DFT results

Crystal; Space group; System; Theory; Remark; Result
tetragonal KCaAs; P4/nmm, no. 129; -; BLYP; -; calculated E_g 1.3 eV
tetragonal SrPdCuGe2; I-4m2, no. 119; at 12 GPa; r2SCAN; -; "a-axis lattice constant 4.172 Å; unit-cell parameter c 9.896 Å; ρ_calc 7.769 g/cm3; average distance from each atom to its closest neighbor 2.585 Å; shortest Cu–neighbor distance in the first coordination shell 2.433 Å; distance from Cu to its farthest first-shell neighbor 2.433 Å"
trigonal InGeCrF6; P3, no. 143; -; LDA; -; maximum local spin moment 2.697 Bohr magnetons
monoclinic LaN2; C2/c, no. 15; -; SevenNet-0 (machine-learned potential); without LO-TO splitting; highest Γ-point phonon frequency 1267 cm-1
monoclinic Mg2Cd3SeS4; Cm, no. 8; -; r2SCAN; -; formation energy per atom -1.1 eV atom⁻¹
orthorhombic PbSi2Ge3; Imm2, no. 44; with the lattice vectors of SnSi2Ge3; v2-sregTM; -; electronic DOS in a window of about ±0.2 eV centered on the Fermi energy 0.042 states/eV per atom
tetragonal LiHg2BSe4; I-4, no. 82; -3% biaxial strain parallel to (001); HSE06; -; V/N 22 Å^3/atom
tetragonal CaAl2S4; P-42m, no. 111; -; PBEsol+D3(BJ); -; CBM effective mass 0.47 mₑ
L10 VPt; -; -; r2SCAN; doubtful: the average over energy may be far from the value at the Fermi level itself, and can even change the other way; electronic DOS in a window of about ±0.2 eV centered on the Fermi energy 0.621 states/eV per atom
tetragonal Ti6AlSn; P4/mmm, no. 123; -; PBEsol; -; V/N 17 Å^3/atom
cubic antiperovskite Sr3GeO; Pm-3m, no. 221; -; BEEF-vdW; without LO-TO splitting; highest Γ-point phonon frequency 269 cm-1
trigonal Mn9CoPt2; P-3m1, no. 164; -; HSE06; "not the ground state; doubtful: the run may have ended in a false, metastable or unconverged electronic or spin state"; maximum local spin moment 3.760 Bohr magnetons
SrMg2Ti2O7; Imm2; -; HSE06; -; V/N 11 Å^3/atom
monoclinic MgZn2CdTe4; Pm, no. 6; -; revPBE0; -; bulk elastic modulus 40 GPa
orthorhombic Cd3ZnSe2Te2; Amm2, no. 38; -; PET-OMAD-S (machine-learned potential); -; "Voigt–Reuss–Hill shear modulus 15.94 GPa; modulus of elasticity (Hill average) 42.93 GPa; Poisson's ratio ν_H in the Hill approximation 0.347; longitudinal sound velocity v_l (polycrystalline) 3.445 km/s; v_t (polycrystal) 1.668 km/s; θ_D from the mean sound velocity 180.5 K"
V2Ta3; R-3m; on the lattice of V2Mo3; PBEsol; -; "basal-plane ρ_e-ph at 300 K 21.91 micro-ohm cm; c-axis ρ_e-ph at 300 K 18.57 micro-ohm cm; e-ph coupling constant 0.837; electronic mean free path ℓ at 300 K 3.085 nm"